Simulation summary

Compound  Space group  Functional  Field gradient Vzz (O) [×10²¹ V/m²]  Field gradient's asymmetry (O)  Quadrupole coupling size (O) [MHz]  Highest NQR line (O) [MHz]
Ag2CdC2O6  R-3  r2SCAN  12.2  0.97  7.57  2.01